CsTbZnS3 (Cmcm, #63) by r²SCAN+rVV10 => hole effective mass along the a axis 0.36 m0, hole effective mass along [001] 3.2 m0, hole eff. mass (b direction) 6.2 m0
C17H10BrNO3 (P-1) by r²SCAN with spin–orbit coupling => valence-band spin splitting 0.00 meV, VB spin-splitting coefficient α 0.00 eV Å, energy separation of the spin-split conduction bands 0.00 meV, conduction-band spin-splitting coefficient α 0.00 eV Å
Pd6GeSb (P4/mmm, #123) by r2SCAN => energy width ΔE of the hyperbolic window 0.00 eV, average interband ε₂ between 800 and 2500 nm 29
CrPd6Al (Cmmm) by r2SCAN => DOS(EF) 0.70 per eV per atom
C2H7MnO8P (P2_1/c, #14) by r²SCAN+U+rVV10 => band gap pressure coefficient -87.8 meV/GPa, calculated ∂Eg/∂(ln V) 3.44 eV, calculated dE_g^dir/d ln V 3.41 eV, log-log slope of magnetic moment versus volume 0.01, bulk modulus under hydrostatic loading 39.2 GPa
CuHgUI6 (C2, #5) by r²SCAN+rVV10 => DOS at the Fermi level (SOC included) 0.25 per eV per atom
AgBiVO5 (C2/c) by HSE06 => calculated electronic band gap 0.00 eV
Ba2CaAu3Bi4 (P-4m2, #115) by r²SCAN+rVV10 => 5p-projected electron count per Ba site in the occupied bands 6.0, mean energy of the filled barium 5p states measured from the Fermi level -14.38 eV, 5d-projected electron count per Au site in the occupied bands 9.8, mean energy of the filled gold 5d states measured from the Fermi level -4.71 eV, 6s-projected electron count per Bi site in the occupied bands 1.9, mean energy of the filled bismuth 6s states measured from the Fermi level -11.18 eV
Nb6Mo2Ga (P-3m1) by r2SCAN => electric field gradient Vzz at Mo 0.27 ×10²¹ V/m², asymmetry parameter of the electric field gradient at Mo 0.00, absolute value of eQV_zz/h at the molybdenum nucleus 0.142 MHz, highest NQR transition frequency for Mo 0.043 MHz, electric field gradient Vzz at Ga -1.50 ×10²¹ V/m², asymmetry parameter of the electric field gradient at Ga 0.00
Ag2HfTeO6 (R3, #146) by r2SCAN => enthalpy of formation -1.57 eV/atom
FePt3Zn (C2/c, #15) by r2SCAN => avg. Bader vol. (Fe) 9.7 Å^3, avg. Bader vol. (Pt) 17.5 Å^3, avg. Bader vol. (Zn) 10.0 Å^3
Tl2ThU3O12 (R-3m, #166) by r²SCAN shifted to the HSE06 gap with spin–orbit coupling => photon energy at which the direct absorption coefficient reaches 1 μm⁻¹ 3.47 eV, calculated E_onset − Eg 0.17 eV, photon energy at which the direct absorption coefficient reaches 10 μm⁻¹ 4.34 eV, optical absorption coefficient for vertical transitions at a wavelength of 589 nm 0.00 per μm, η_max of an ideal 0.5 μm thick solar cell (direct transitions only) 1.3 %
Nd2NCl3 (Pbcn, #60) by HSE06 (remark: 4f levels left out) => calculated electronic band gap 4.45 eV
SrCaZn2 (Amm2, #38) by r2SCAN => 400–700 nm absorption cross section per volume of a sphere in water in the small-particle limit 49 μm²/μm³, 700–1350 nm absorption cross section per volume of a sphere in water in the small-particle limit 4.5 μm²/μm³
Mg2NiIr3Si4 (P-4m2) by r2SCAN => first-neighbor distance r(Ir–Si) 2.35 angstrom, first-neighbor distance r(Ni–Si) 2.35 angstrom, first-neighbor distance r(Mg–Si) 2.93 angstrom
CmH2Cl (P-3m1, #164) by r²SCAN+rVV10 => mean energy of the filled chlorine 3p states measured from the valence band edge -3.89 eV
La2TiN3 (C2/c, #15) by r2SCAN => ρλ along the worst axis 56.1 ×10⁻¹⁶ Ω m²
Ba2ZnSi (Amm2, #38) by r2SCAN => Ba-5d N(EF) per eV per Ba atom 0.26, Zn-3d N(EF) per eV per Zn atom 0.006, Si-3p N(EF) per eV per Si atom 0.37
TaNi5Zn4 (P4/mmm) by r2SCAN => enthalpy of formation -0.24 eV/atom
Ba2InSn7 (P-4m2) by r2SCAN => 5p-projected electron count per Ba site in the occupied bands 6.0, mean energy of the filled barium 5p states measured from the Fermi level -14.64 eV, 5s-projected electron count per In site in the occupied bands 1.4, mean energy of the filled indium 5s states measured from the Fermi level -5.26 eV, 5p-projected electron count per In site in the occupied bands 2.1, mean energy of the filled indium 5p states measured from the Fermi level -3.14 eV
Rh3In2Sn2 (R-3m) by r2SCAN => 4d-projected electron count per Rh site in the occupied bands 8.5, mean energy of the filled rhodium 4d states measured from the Fermi level -2.78 eV, 5s-projected electron count per In site in the occupied bands 1.0, mean energy of the filled indium 5s states measured from the Fermi level -6.48 eV, 5p-projected electron count per In site in the occupied bands 2.0, mean energy of the filled indium 5p states measured from the Fermi level -3.92 eV
AgTiTe3 (P21/m) by r²SCAN+rVV10 => Drude plasma energy ħΩ_p 2.79 eV, rms electron group velocity at EF 4.92 ×10⁵ m/s, λ × ρ0 33.1 ×10⁻¹⁶ Ω m², lowest plasma frequency ωp 2.04 eV, maximum plasma frequency 3.52 eV, ρλ along the most favorable axis 21.7 ×10⁻¹⁶ Ω m²
Cs2As2O5 (P1, #1) by r2SCAN => hole effective mass mh* at 4° to the [110] axis 3.0 m0, hole effective mass mh* at 20° to the [1−10] axis 6.2 m0, effective mass of holes at 13° to the ab-plane normal 27 m0
Ba3SrMg2Si4O14 (Cm) by r2SCAN => absolute value of eQV_zz/h at the magnesium nucleus 9.62 MHz, highest NQR transition frequency for Mg 2.87 MHz
Hf4Rh3Cu (I4/mmm, #139) by r2SCAN => first-neighbor distance r(Hf–Rh) 2.78 angstrom, first-neighbor distance r(Hf–Cu) 2.81 angstrom
Ba2Ag4SbAs3 (P-4m2, #115) by r2SCAN => 400–700 nm absorption cross section per volume of a sphere in water in the small-particle limit 14 μm²/μm³, 700–1350 nm absorption cross section per volume of a sphere in water in the small-particle limit 12 μm²/μm³
Mg2Al (C2/m, #12) by r2SCAN => interband part of Im ε(ω) at a photon energy of 0.5 eV 162, interband part of Im ε(ω) at a photon energy of 0.75 eV 109, interband part of Im ε(ω) at a photon energy of 1 eV 64, interband part of Im ε(ω) at a photon energy of 1.25 eV 34, interband part of Im ε(ω) at a photon energy of 1.5 eV 29, interband part of Im ε(ω) at a photon energy of 2 eV 13
LaAuO (R-3m, #166) by r2SCAN => conduction-band effective mass parallel to the ab plane 0.46 m0, me* along c 2.1 m0
Ca2Pt4SnGe3 (P-4m2, #115) by r2SCAN => 400–700 nm absorption cross section per volume of a sphere in water in the small-particle limit 30 μm²/μm³, 700–1350 nm absorption cross section per volume of a sphere in water in the small-particle limit 4.9 μm²/μm³
Cu2(SeO3)2·H2O (P2_1/c, #14) by r2SCAN => electron density-of-states effective mass 4.1 m0, conduction-band effective DOS at 300 K 2.1e+20 cm^-3, energy offset of the next same-spin conduction band 0.00 eV, E_CBM(opposite spin) − E_CBM 0.21 eV, hole effective mass 7.2 m0, mh* (DOS) 4.7 m0
Sr2GaSn3 (Cm, #8), 119Sn Mössbauer effect by r2SCAN => average Mössbauer isomer shift (IS) referenced to CaSnO3 or SnO2 2.18 mm/s
D023 MnPd3 (I4/mmm) by r2SCAN => electric field gradient Vzz at Mn -0.03 ×10²¹ V/m²